DFT results

We ran harmonic transition-state theory on rev-vdW-DF2 on adsorbed H2O2 → adsorbed OOH + adsorbed H on Rh(111) bearing 2.5 Me-amd ligands per nm² (1.57 nm² cell, Me-amd: N,N'-dimethylacetamidinate) (remark: this method missed its lab check on clean surfaces' barriers; may be too fast, as any rise to the separated fragments isn't counted; a reactant or product has no intact minimum) and found that its lg(k_fwd/s⁻¹) at 200 °C is 8.6, its lg(k_fwd/s⁻¹) at 300 °C is 9.2 and its lg(k_fwd/s⁻¹) at 400 °C is 9.7.